First-principles data

ωB97X-D3(BJ) predicts that the gas-phase ligand-exchange reaction AlH(CH₃)₂ + SiH(CH₃)₃ → AlH₂(CH₃) + Si(CH₃)₄ has a r_Al–H (new bond in product 1) of 1.59 Å, a MBO(Al–H) for the new bond in the first product of 0.95, a Hirshfeld stockholder charge on the first product's aluminum atom of 0.52 e, a Si-C bond length in the second product (bond formed by the reaction) of 1.88 Å, a Mayer bond order of the new Si-C bond in the second product of 1.12 and a Hirshfeld charge at the Si center of the second product of 0.39 e.